DFT results

With transition-state theory on optB88-vdW//r²SCAN+rVV10, we obtain for the reaction O-H* + AlMe2(OiPr) → O-AlMe(OiPr)* + CH4 (AlMe2(OiPr) = isopropoxodimethylaluminium) at a full inhibitor layer of acetic acid (bound by AcOH + OH* → C2H3O2* + H2O; 3.4 per nm²) on amorphous SiO2 with 4.1 OH per nm² (1.45 nm² cell, gas at 10 Pa) (remark: not checked against measurements; an unconfirmed saddle; one patch of a glass that a learned potential made; the slab has a lower form; with estimated vibrations) a log10 of the rate constant of the reaction from the adsorbed state in s⁻¹ (250 °C) of 2.8.